Simulation summary

Within PBEsol+D3(BJ), the (100) Al2MgGeN4 surface (I-42m, No. 121) (11.3 Å thick layer) is found to have an ionization potential of 6.02 eV.

Within r²SCAN+rVV10+SOC, Pb substituting for Bi (site 2 of 4) in La4Ni3Bi8 (P-4m2) (1 in 16) is found to have an average DOS within approximately ±0.4 eV of the Fermi level of 0.666 states/eV per atom.

Rh substituting for Si (site 3 of 3) in HP2-SiS2 (P21/c) (1 in 12) was studied in HSE06, where its unit-cell parameter a equals 7.530 angstrom, its b-axis length equals 7.702 angstrom, its cell length c equals 15.13 angstrom, its mean distance between the dopant and its 4 nearest neighbours equals 2.234 angstrom and its volumetric strain based on volume per atom equals 2.497 %.

Within r²SCAN-L, a bromine substitutional on chlorine (BrCl) in SnCs2Cl2At2 (I4/mmm, No. 139) (1 out of 10) (remark: doubtful: it includes the strain energy of another functional's geometry) is found to have an energy of substitution of 0.30 eV.

Within r2SCAN, an antimony substitutional on sulfur (SbS) (site 1 of 3) in Cu2AgPS4 (Pmn21, No. 31) (1 out of 16) is found to have an energy of substitution of 2.06 eV.

Within HSE06, Li3H3N2 (Pm, No. 6) is found to have a computed maximum bandgap in the neighbourhood of the Fermi energy of 3.366 eV and a computed HOMO-LUMO gap of 3.366 eV.

Within PBEsol, a neutral Sb vacancy (site 3 of 7) in InGa7PSb7 (Cm) (32-atom cell, from the pure elements) (remark: doubtful: it relaxed to a cell whose proportions differ from the given one's by over 8%) is found to have a defect formation enthalpy ΔHf of 2.44 eV.

Within PBEsol, the (001) HfBaS3 surface (Pnma, No. 62) (6.9 Å thick layer) (remark: doubtful: the cells may differ in a second way, such as a distortion that only some of them made, so their differences needn't come from the stated change) is found to have an electron affinity χ of 4.18 eV.

ZrHf5N6 (R32, No. 155) was studied in r²SCAN+SOC, where its average DOS within approximately ±0.4 eV of the Fermi level equals 0.238 states/eV per atom.

ordered Zr0.25Ti0.75O2 (Pm, No. 6) was studied in PBEsol, where its lowest photon energy hν with α ≥ 10 μm⁻¹ equals 3.090 eV, its R(589 nm) equals 19.61 %, its n(589 nm) equals 2.590, its optical extinction coefficient at a wavelength of 589 nm equals 0.000 and its n(193 nm) equals 2.297.

Within r2SCAN, a neutral missing phosphorus atom (VP) in AuAgK4P2 (C2/m, No. 12) (32 atoms per supercell) (remark: doubtful: the moment doesn't fit the electron count, so bands are partly filled on this k-mesh) is found to have a M_tot per cell of 0.850 Bohr magnetons and a maximum site-projected spin moment of 0.036 Bohr magnetons.

Within BEEF-vdW, Ti2CN (P3m1) is found to have an average DOS within approximately ±0.4 eV of the Fermi level of 0.325 states/eV per atom.